Calculated properties

Crystal	Space group	Theory	V/N [Å^3/atom]
orthorhombic GaTeBr	No. 58	r2SCAN+rVV10	30.8